Simulation summary

1. a-In–Ga–Zn–O with cation ratio In:Ga:Zn = 1:1:2, Zn atom (bonded to 4 O; 2.46 Å from the defect) at an O vacancy holding one H (charge +1; as H on metal; the missing O was bonded to 2 In and 2 Zn; nearest metals In at 1.9 Å, Zn at 2.5 Å, In at 2.6 Å, Zn at 3.0 Å and Zn at 3.4 Å): HSE06 on r²SCAN geometries (remark: such values missed their lab check; a learned potential made the glass) quadrupole coupling C_Q of ⁶⁷Zn 27.9 MHz
2. reversible dissociation of C₆H₅NO₂(aq) to C₆H₄NO₂⁻(aq) and H⁺(aq), ligand, in any protonation state: picolinate: ωB97M-V/SMD//B3LYP-D4 with no outer waters and a literature proton hydration energy (remark: this method missed its lab check; the method's mean absolute error on like measurements is 3.0 log units) pKa at 25 °C 5.9, standard Gibbs energy of reaction at 25 °C 33.4 kJ/mol
3. [SnF(OH)₄(H₂O)]⁻(aq), six-coordinate octahedral, total spin 0: B3LYP-D4/C-PCM with no outer waters bond length from Sn to F 2.044 Å, shortest bond length from Sn to hydroxide 2.036 Å, longest bond length from Sn to hydroxide 2.050 Å, bond length from Sn to water 2.371 Å
4. C (Fd-3m), Al on C's site, in its lowest form at each charge: DFT-HSE06 change in formation energy at a hydrostatic volume change of -1.5% (charge -1, Fermi level at the valence band top) 450 meV, change in formation energy at a hydrostatic volume change of +1.5% (charge -1, Fermi level at the valence band top) -442 meV, change in formation energy at -2% biaxial strain in the (001) plane in the most favourable orientation (charge -1, Fermi level at the valence band top) 904 meV, change in formation energy at +2% biaxial strain in the (001) plane in the most favourable orientation (charge -1, Fermi level at the valence band top) -1296 meV, change in formation energy at -1% strain under uniaxial stress along [110] in the most favourable orientation (charge -1, Fermi level at the valence band top) 206 meV, change in formation energy at +1% strain under uniaxial stress along [110] in the most favourable orientation (charge -1, Fermi level at the valence band top) -322 meV
5. gas-phase dissociative electron attachment e⁻ + LaCl2(OMe) → LaCl2⁻ + OCH3: B2GP-PLYP-D3(BJ)//ωB97X-D3(BJ) (remark: not checked against measurements) thermochemical threshold energy at 0 K 3.69 eV
6. amorphous In-Ga-Zn oxide (In:Ga:Zn = 3:1:2), Zn atom (neighbours O at 2.00, 2.01 and 2.02 Å; H at 1.66 Å; nearest metal Ga at 3.06 Å; 1.66 Å from the defect) at an O vacancy holding one H (charge +1; as H on metal; the missing O was bonded to 3 In and 1 Zn; nearest metals Zn at 1.8 Å, In at 2.1 Å, In at 2.5 Å, In at 2.6 Å and Zn at 3.6 Å): HSE06 ΔSCF on r²SCAN geometries (remark: not checked against measurements; a learned potential made the glass; without the cell's charged background, about 0.2 eV higher per unit of positive charge) core-level Zn 2p binding-energy shift (relative to its element's mean in the defect-free film) 0.15 eV
7. a-In–Ga–Zn–O with cation ratio In:Ga:Zn = 2:2:1, Ga atom (bonded to 4 O; 3.35 Å from the defect) at interstitial H (charge -1; as a hydroxyl; nearest metals Ga at 2.7 Å, Zn at 2.7 Å, In at 2.9 Å, In at 2.9 Å and In at 3.1 Å): LAK on r²SCAN geometries (remark: such values missed their lab check; a learned potential made the glass; metals trap two of the electrons, and in HSE06 such forms are almost never as stable as charge +1) quadrupole coupling C_Q of ⁷¹Ga -13.9 MHz
8. H-terminated GaN(0001), reaction GeH4(g) + H* → GeH3* + H2(g) (exchange with a surface group; the molecule's H atom bonds to the surface group's H atom, and the rest of the molecule stays on the surface) at a surface Ga atom, 75% H coverage of the top-layer atoms, lateral cell area 1.05 nm²: rev-vdW-DF2//r²SCAN+rVV10 (remark: not checked against measurements) activation barrier (from the adsorbed state) 1.35 eV, transition-state energy (relative to the separated reactants) 0.77 eV, reverse barrier (from the adsorbed products) 1.40 eV
9. dissociative ionization of gas-phase SnCl₂(OH)₂ by electron impact to give SnCl(OH)₂⁺ + Cl + 2e⁻: ωB97M-V//ωB97X-D3(BJ) (remark: not checked against measurements) thermochemical threshold energy at 0 K 11.95 eV
10. amorphous Al₂O₃ with 7.2 OH groups/nm², Cl atom (bonded to Si; one of 2 alike) of intact adsorbed SiHCl3, adsorbate coverage of 0.90 per nm²: r²SCAN ΔSCF on r²SCAN+rVV10 geometries (remark: its lab check passed, but had no case like this; one small patch, and a learned potential made the glass; the surface is metastable, as it has a lower form; at best metastable, as a reacted form is lower; a bond of the surface opens) core-level Cl 2p3/2 binding energy (from the vacuum level of the adsorbate-free surface, calibrated to one measured line) 204.84 eV
11. conversion of Mo(NH)I₃* and H* to Mo(NH)I₂* and HI* on the mixed Mo–N termination of β-Mo₂N(001): rev-vdW-DF2 (remark: this method puts whole depositions too far uphill; the program warned about an electronic state) reaction energy (each species adsorbed separately) 1.75 eV
12. an isolated pair of neutral Li and Re atoms, lowest electronic state found, the interaction energy over the bare nuclei's repulsion: scalar-relativistic r²SCAN (remark: not checked against measurements; lacks spin-orbit coupling, which matters here) screening function (2.2 Å apart) -0.000425
13. aluminum nitride (AlN), N-site Si (Si_N), -1 charge state, 1 × 10²⁰ defects per cm³, excluding phonon scattering by free carriers: r²SCAN + T-matrix and Boltzmann transport (remark: this method missed its lab check on dopants that give free carriers; the defect's scattering is probably a little low; the change in the bonds probably reaches beyond the atoms calculated) lattice thermal conductivity at 300 K (perpendicular to c) 147 W/(m K), lattice thermal conductivity at 300 K (along c) 143 W/(m K)
14. bare C54-phase TiSi₂(001), HfCl4 adsorbed on a full inhibitor layer of 3-hexyne (bound by hexyne → C6H9* + H*; 2.6 per nm²), cell footprint 1.57 nm²: r²SCAN+rVV10 (remark: the slab has a lower form) shortest distance from the molecule's Hf to an inhibitor's H 3.09 Å, height of the precursor's Hf above the undisturbed layer's top heavy atom 2.4 Å, net Bader charge of the adsorbed molecule -0.01 e
15. disilicon dinitride oxide (Si₂N₂O) (Cmc2₁, #36), Si-site P (P_Si), in the q = +1 charge state: DFT-r2SCAN (remark: such values missed their lab check; the frozen core may make Si's shifts 10 to 20% too large) initial-state Si 2p binding-energy shift from the perfect crystal (mean over 2 atoms 2.9 Å from the defect's centre) 0.89 eV, initial-state Si 2p binding-energy shift from the perfect crystal (mean over 4 atoms 3.0 Å from the defect's centre) 0.89 eV, initial-state Si 2p binding-energy shift from the perfect crystal (one atom 3.2 Å from the defect's centre) 0.98 eV
16. Hf₀.₅Zr₀.₅O₂ (Pca2₁), ε_biax = -1%, (101) film, one Hf₁₆Zr₁₆O₆₄ SQS, monodomain, axes: 1 long, 3 along P (P = 0 in fluorite): DFT (LDA) (remark: not checked against measurements) elastic constant C44 95 GPa, elastic constant C55 103 GPa, elastic constant C66 145 GPa
17. gaseous MnMe, name: methylmanganese: ωB97X-D3(BJ) (remark: a ground state's spin is unsure) Hirshfeld charge on the Mn atom 0.29 e, Hirshfeld charge on the methyl ligand -0.29 e, Hirshfeld spin population on the Mn atom 5.82, Hirshfeld spin population on the methyl ligand 0.18
18. adsorbed SiF₄ on bare amorphous InGaZnO₄, molecular adsorption, coverage 0.86 nm⁻²: RPBE-D3//r²SCAN+rVV10 (remark: not checked against measurements; one small patch, and a learned potential made the glass) adsorption energy (negative if bound) -0.91 eV
19. the reaction Al(CH3)2ClF* → Al(CH3)ClF* + CH3* on Al/Rh-terminated RhAl(110): RPBE//rev-vdW-DF2 (remark: this method puts whole depositions too far uphill) reaction energy (each species adsorbed separately) -0.28 eV
20. Ir(111), with a quarter layer of O in fcc hollows (2×2), F atom (bonded to C, and to Ir of the surface) of intact adsorbed hexafluorobutadiene, coverage 0.98 per nm²: PBEsol ΔSCF on r²SCAN+rVV10 geometries (remark: its lab check passed, but had no case like this; at best metastable, as a reacted form is lower; a bond of the surface opens) core-level F 1s binding energy (from the Fermi level, calibrated to one measured line) 684.93 eV
21. neutral S atom interacting with a neutral Pd atom in vacuum, different orbitals for different spins, lowest state found: scalar-relativistic r²SCAN net number of unpaired spins (1.3 Å apart) 2, net number of unpaired spins (1.4 Å apart) 2, net number of unpaired spins (1.5 Å apart) 2, net number of unpaired spins (1.6 Å apart) 2, net number of unpaired spins (1.8 Å apart) 2, net number of unpaired spins (2 Å apart) 2
22. monoclinic hafnium oxide, O-site N (N_O), 3-fold Hf-coordinated O site, mean distance 2.08 Å, total magnetic moment 1 μB for q = +2 and 0 μB for q = +1, metastable configuration for q = +2: DD-r²SCAN (remark: one charge is never the lowest (negative U); such values missed their lab check) vertical emission energy if radiative (electron capture at charge +2) 3.10 eV, vertical photoionization energy (electron release from charge +1) 5.91 eV
23. uncovered (110) face of molybdenum, surface Mo atom (bonded to 10 Mo, and to C and Mo of the adsorbate; level with the adsorbate-free surface's top heavy atom) beside the adsorbed product of the step Mo(CO)6 → Mo(CO)5* + CO*, adsorbate coverage of 0.89 per nm²: r²SCAN ΔSCF on r²SCAN+rVV10 geometries (remark: its lab check passed, but had no case like this; the product may have lower forms) core-level Mo 3d5/2 binding energy (from the Fermi level, calibrated to one measured line) 227.70 eV, core-level Mo 3d5/2 binding-energy shift (relative to the substrate's own line) -0.20 eV, initial-state part of the Mo 3d5/2 shift (relative to the substrate's own line) -0.17 eV, final-state (screening) part of the Mo 3d5/2 shift (relative to the substrate's own line) -0.03 eV
24. amorphous SiO₂ with 4.1 OH/nm², reaction OH* + pyrrole → NC4H4* + H2O, cell footprint 1.45 nm²: r²SCAN+rVV10 (remark: not checked against measurements; one patch of a glass that a learned potential made; the slab has a lower form) reaction energy (from the separated reactants to the adsorbed products) 0.35 eV, reaction energy (from the separated reactants to the separated products) 0.58 eV, desorption energy of the gaseous product 0.23 eV